Simulation summary

GaCu5Y6 (space group Cmmm)
functional: DFT-r2SCAN
imaginary part of the interband dielectric function at 3 eV: 8.6
imaginary part of the interband dielectric function at 5 eV: 7.8

YRuB2 (space group Pnma)
functional: DFT-r2SCAN
imaginary part of the interband dielectric function at 3 eV: 15
imaginary part of the interband dielectric function at 5 eV: 9.5

AuAgCa2 (space group P2_1/m)
functional: DFT-r2SCAN
imaginary part of the interband dielectric function at 0.5 eV: 42
imaginary part of the interband dielectric function at 0.75 eV: 39
imaginary part of the interband dielectric function at 1 eV: 27
imaginary part of the interband dielectric function at 1.25 eV: 17
imaginary part of the interband dielectric function at 1.5 eV: 12
imaginary part of the interband dielectric function at 2 eV: 9.8

Al2Zn4Ti3 (space group C2/m)
functional: DFT-r2SCAN
imaginary part of the interband dielectric function at 0.5 eV: 33
imaginary part of the interband dielectric function at 0.75 eV: 34
imaginary part of the interband dielectric function at 1 eV: 37
imaginary part of the interband dielectric function at 1.25 eV: 26
imaginary part of the interband dielectric function at 1.5 eV: 21
imaginary part of the interband dielectric function at 2 eV: 15

TaNiCu (space group P-6m2)
functional: DFT-r2SCAN
imaginary part of the interband dielectric function at 3 eV: 25
imaginary part of the interband dielectric function at 5 eV: 8.0

Ni8GeSi2 (space group Immm)
functional: DFT-r2SCAN
imaginary part of the interband dielectric function at 3 eV: 8.4
imaginary part of the interband dielectric function at 5 eV: 7.6

VGe2 (space group I4/mmm)
functional: DFT-r2SCAN
imaginary part of the interband dielectric function at 3 eV: 25
imaginary part of the interband dielectric function at 5 eV: 24

ZrInS2 (space group R-3m)
functional: r2SCAN+rVV10
imaginary part of the interband dielectric function at 3 eV: 6.8
imaginary part of the interband dielectric function at 5 eV: 4.9

Y2Au3Al4Si2 (space group Cmmm)
functional: DFT-r2SCAN
imaginary part of the interband dielectric function at 0.5 eV: 75
imaginary part of the interband dielectric function at 0.75 eV: 48
imaginary part of the interband dielectric function at 1 eV: 30
imaginary part of the interband dielectric function at 1.25 eV: 27
imaginary part of the interband dielectric function at 1.5 eV: 24
imaginary part of the interband dielectric function at 2 eV: 13

La2Ni3RhGa4 (space group P-4m2)
functional: DFT-r2SCAN
imaginary part of the interband dielectric function at 0.5 eV: 84
imaginary part of the interband dielectric function at 0.75 eV: 60
imaginary part of the interband dielectric function at 1 eV: 43
imaginary part of the interband dielectric function at 1.25 eV: 24
imaginary part of the interband dielectric function at 1.5 eV: 17
imaginary part of the interband dielectric function at 2 eV: 20

HfIrPdAl (space group F-43m)
functional: DFT-r2SCAN
imaginary part of the interband dielectric function at 0.5 eV: 43
imaginary part of the interband dielectric function at 0.75 eV: 54
imaginary part of the interband dielectric function at 1 eV: 37
imaginary part of the interband dielectric function at 1.25 eV: 15
imaginary part of the interband dielectric function at 1.5 eV: 9.8
imaginary part of the interband dielectric function at 2 eV: 12

PdSb4 (space group P2_1/c)
functional: r2SCAN+rVV10
imaginary part of the interband dielectric function at 0.5 eV: 52
imaginary part of the interband dielectric function at 0.75 eV: 30
imaginary part of the interband dielectric function at 1 eV: 28
imaginary part of the interband dielectric function at 1.25 eV: 27
imaginary part of the interband dielectric function at 1.5 eV: 27
imaginary part of the interband dielectric function at 2 eV: 25

GaPt2Ba (space group P6_3/mmc)
functional: DFT-r2SCAN
imaginary part of the interband dielectric function at 0.5 eV: 87
imaginary part of the interband dielectric function at 0.75 eV: 37
imaginary part of the interband dielectric function at 1 eV: 16
imaginary part of the interband dielectric function at 1.25 eV: 10
imaginary part of the interband dielectric function at 1.5 eV: 12
imaginary part of the interband dielectric function at 2 eV: 8.2

Mn2Y3N6 (space group I4/mmm)
functional: DFT-r2SCAN
imaginary part of the interband dielectric function at 0.5 eV: 11
imaginary part of the interband dielectric function at 0.75 eV: 6.5
imaginary part of the interband dielectric function at 1 eV: 5.2
imaginary part of the interband dielectric function at 1.25 eV: 6.2
imaginary part of the interband dielectric function at 1.5 eV: 5.8
imaginary part of the interband dielectric function at 2 eV: 5.6

InPdCa4 (space group C2/c)
functional: DFT-r2SCAN
imaginary part of the interband dielectric function at 0.5 eV: 62
imaginary part of the interband dielectric function at 0.75 eV: 52
imaginary part of the interband dielectric function at 1 eV: 37
imaginary part of the interband dielectric function at 1.25 eV: 24
imaginary part of the interband dielectric function at 1.5 eV: 18
imaginary part of the interband dielectric function at 2 eV: 9.5

AlCoY2 (space group P4/mmm)
functional: DFT-r2SCAN
imaginary part of the interband dielectric function at 3 eV: 17
imaginary part of the interband dielectric function at 5 eV: 7.0

PtPd12Mg3 (space group P4/mmm)
functional: DFT-r2SCAN
imaginary part of the interband dielectric function at 0.5 eV: 102
imaginary part of the interband dielectric function at 0.75 eV: 72
imaginary part of the interband dielectric function at 1 eV: 49
imaginary part of the interband dielectric function at 1.25 eV: 34
imaginary part of the interband dielectric function at 1.5 eV: 26
imaginary part of the interband dielectric function at 2 eV: 16

IrRuMnTi (space group F-43m)
functional: DFT-r2SCAN
imaginary part of the interband dielectric function at 3 eV: 29
imaginary part of the interband dielectric function at 5 eV: 11

Al2Cu4HfSr (space group P-6m2)
functional: DFT-r2SCAN
imaginary part of the interband dielectric function at 3 eV: 8.8
imaginary part of the interband dielectric function at 5 eV: 8.0

DyMn12 (space group I-4m2)
functional: DFT-r2SCAN
imaginary part of the interband dielectric function at 0.5 eV: 32
imaginary part of the interband dielectric function at 0.75 eV: 42
imaginary part of the interband dielectric function at 1 eV: 35
imaginary part of the interband dielectric function at 1.25 eV: 33
imaginary part of the interband dielectric function at 1.5 eV: 27
imaginary part of the interband dielectric function at 2 eV: 17

Al9Zn2Y3 (space group Immm)
functional: DFT-r2SCAN
imaginary part of the interband dielectric function at 0.5 eV: 71
imaginary part of the interband dielectric function at 0.75 eV: 57
imaginary part of the interband dielectric function at 1 eV: 45
imaginary part of the interband dielectric function at 1.25 eV: 37
imaginary part of the interband dielectric function at 1.5 eV: 36
imaginary part of the interband dielectric function at 2 eV: 31

RuMnAs (space group P-62m)
functional: DFT-r2SCAN
imaginary part of the interband dielectric function at 0.5 eV: 11
imaginary part of the interband dielectric function at 0.75 eV: 29
imaginary part of the interband dielectric function at 1 eV: 23
imaginary part of the interband dielectric function at 1.25 eV: 19
imaginary part of the interband dielectric function at 1.5 eV: 21
imaginary part of the interband dielectric function at 2 eV: 20

IrYGe2 (space group Immm)
functional: DFT-r2SCAN
imaginary part of the interband dielectric function at 0.5 eV: 44
imaginary part of the interband dielectric function at 0.75 eV: 26
imaginary part of the interband dielectric function at 1 eV: 23
imaginary part of the interband dielectric function at 1.25 eV: 19
imaginary part of the interband dielectric function at 1.5 eV: 15
imaginary part of the interband dielectric function at 2 eV: 14

In3PtCa2 (space group P6_3/mmc)
functional: DFT-r2SCAN
imaginary part of the interband dielectric function at 3 eV: 12
imaginary part of the interband dielectric function at 5 eV: 6.0